1. alpha-cristobalite SiO₂ (101) surface, single silanol coverage 4.9 /nm², reaction O-SiHCl2* + OH → O-SiHCl(OH)* + Cl (ligand's substitution by a radical; following O-H* + SiHCl3 → O-SiHCl2* + HCl; the grafted Si is bonded to one O of the surface), 1.63 nm² simulation cell: ωB97M-V//r2SCAN+rVV10 (remark: not checked against measurements; an electron probably moves on adsorption; the surface has already gained unpaired spins) E_ads before reaction (negative = bound) -0.95 eV